Simulation summary

formula	case	method	remark	hole trapping cross-section at 300 K, direct multiphonon mechanism, trap charge +1 before capture [cm²]
baddeleyite-type HfO₂	Rh_{Hf}, spin-polarized, total moment 3 μB at charge state +2 and 2 μB at charge state +1	HISS + one-dimensional multiphonon theory with HSE06 coupling	the same atoms are lower as another defect; the spin is unsure; a lower electronic state was found; the host also self-traps holes; such values missed their lab check badly, and real capture can be far faster	2.5e-19